At the PBE level, a sheet of Bi2BrICl4 (+1% biaxial strain in its plane) shows a hole effective mass mh* harmonically averaged over directions of 2.989 m_0.

According to LDA, HfWN2 (P-6m2, no. 187) (+1% equibiaxial strain in (10-10)) has a volume per atom of 10.7 Å^3/atom.

At the PBEsol level, InScO3 (C2/m, no. 12) shows an εs of 18.5.

According to PBE, TiTaO4 (I-4m2, no. 119) (+2% axial strain along [100] at fixed cross-section) has a net spin moment of 0.13 Bohr magnetons per atom.

At the RPBE level, IrAl5 (R-3c, no. 167) (+1.6% equibiaxial strain in (0001)) shows a density of states N(E) averaged over approximately EF ± 0.4 eV of 0.457 states/eV per atom, an elastic strain energy of 5.322 meV/atom and an average in-plane normal stress (+ tensile, − compressive) of 3.324 GPa.

At the SCAN level, CsCl-type IrAl (under an applied pressure of 7.5 GPa) shows a volume per atom of 12.7 Å^3/atom.

According to MACE-MPA-0 (machine-learned potential), GeSb2Se4 (I-4m2, no. 119) (remark: without LO-TO splitting) has a highest optical phonon frequency at Γ of 142 cm⁻¹.

According to PBEsol, HfVCSi (R3m) has a density of states N(E) averaged over approximately EF ± 0.2 eV of 0.697 states/eV per atom, an average band velocity magnitude at EF of 2.855 10⁵ m/s, a spin polarization P close to the Fermi level of 0.23 % and a maximum local spin moment of 0.327 μ_B.

According to GFN1-xTB (tight binding), TaWMo2S8 (Pmm2) has a bulk modulus K of 58 GPa.

At the PET-MAD-S 1.6 (machine-learned potential) level, a two-dimensional (2D) nanosheet of ordered W0.5Mo0.5O3 (isotropic in-plane strain of -1.6%) shows an elastic strain energy of 7.866 meV/atom and a mean in-plane stress (σxx + σyy)/2 (negative in compression) of -4.607 N/m.

At the vdW-DF2 level, NaAgF2 (P3m1, no. 156) shows a volume per atom of 14.8 Å^3/atom.

According to SevenNet-0 (machine-learned potential), ordered Sn0.25Si0.75 (P-4m2, no. 115) (+2% equibiaxial strain in (110)) (remark: without LO-TO splitting) has a highest optical phonon frequency at Γ of 407 cm⁻¹.

According to rev-vdW-DF2, a sheet of InGaSe2 (-0.75% biaxial strain in its plane) has a theoretical minimum direct band gap of 1.549 eV.

According to PBEsol, ordered SnS1.75Se0.25 (R3m, no. 160) (+2.4% axial strain along [11-20] at fixed cross-section) has an average nearest-neighbor distance of 2.585 Å, a minimum distance from Se to its nearest neighbors of 2.693 Å and a longest Se–X distance (X = first-shell neighbor) of 2.709 Å.

At the vdW-DF-cx level, IrPt (Pm-3m, no. 221) (remark: doubtful: it includes the strain energy of another functional's geometry) shows an E_form of 0.40 eV per atom.

According to PET-OMat-S (machine-learned potential), PtHf4C4Sn (P3m1, no. 156) (remark: without LO-TO splitting) has a highest optical phonon frequency at Γ of 657 cm⁻¹.

According to PBE, Co3Pt2Cu2 (I4/mmm) has a net spin moment of 0.82 Bohr magnetons per atom.

According to PBE, Fe2Zn4GeSi (P-3m1) has a volume per atom of 14.7 Å^3/atom.

According to rSCAN, a sheet of SnGe3Se4 (+1.6% biaxial strain in its plane) (remark: doubtful: it relaxed to a cell whose proportions differ from the given one's by over 8%) has a theoretical minimum direct band gap of 1.858 eV.

According to PBE, Ag5PS4Cl2 (Amm2, no. 38) (-1.6% equibiaxial strain in (010)) (remark: doubtful) has a hole effective mass mh* harmonically averaged over directions of 1.453 m_0.

At the rev-vdW-DF2 level, Ge2InSbTe5 (P3m1, no. 156) (uniaxial strain ∥ [1-100]: -3%) (remark: doubtful) shows a density of states N(E) averaged over approximately EF ± 0.2 eV of 0.270 states/eV per atom.

At the r2SCAN level, a two-dimensional (2D) nanosheet of TaMoS4 (isotropic in-plane strain of +1.5%) shows a work function φ of 6.14 eV.

According to PBE, InB3N4 (P-6m2, no. 187) (remark: without LO-TO splitting) has a highest optical phonon frequency at Γ of 1258 cm⁻¹.

At the PBEsol level, EuZn2PAs (P3m1, no. 156) shows a volumetric mass density of 6.524 g/cm^3, an average nearest-neighbor distance of 2.558 Å, a length of lattice vector a of 4.096 Å, a unit-cell edge length c of 6.807 Å and an average distance from the Eu site to its 6 nearest neighbors of 2.966 Å.

At the PBEsol level, Fe3Co7 (Amm2, no. 38) (-2% equibiaxial strain in (001)) (remark: doubtful) shows a net spin moment of 1.63 Bohr magnetons per atom.

According to PBE+D3(BJ), ScB2As3 (P-6m2, no. 187) has a density of states N(E) averaged over approximately EF ± 0.4 eV of 0.436 states/eV per atom.

According to PBE, IrMoO5 (Amm2) (+4.5% biaxial strain in the (001) plane, other dimensions held) has a theoretical electronic band gap of 0.00 eV.

According to revPBE, In2MnTiTe4 (I-42m, no. 121) (remark: doubtful: the gap is so narrow that the bands may be crossed or inverted) has a theoretical electronic band gap of 0.14 eV.

According to PBE+U, K3MnF7 (P4/mbm, no. 127) has a length of lattice vector a of 7.954 Å and a unit-cell edge length c of 5.724 Å.

According to PBE, Zr5CuPb3 (P6_3/mcm, no. 193) (-0.5% equibiaxial strain in (10-10)) has a volume per atom of 22.0 Å^3/atom.

According to WC, Ga2O2Se (I4/mmm, no. 139) has a volume per atom of 13.3 Å^3/atom.

At the r2SCAN level, Nb2SiC (P4/mmm, no. 123) shows a C13 of 81.26 GPa, a C33 of 444.0 GPa, a C44 of 84.29 GPa, a Poisson's ratio (Hill) of 0.256, a polycrystalline longitudinal elastic wave velocity vl of 7.395 km/s and a polycrystalline transverse sound velocity of 4.233 km/s.